Simulation summary

formula; space group; case; functional; result
orthorhombic As2 Ga5 P1 Sb2(1 0 0); #44; 8.3 Å thick; PBE; surface energy per unit area 0.49 J m⁻²
trigonal GaAl2As3 (gallium aluminum arsenide); #156; (11-20) surface plane, 8.0 Å thick; PBE; electron affinity χ 3.95 eV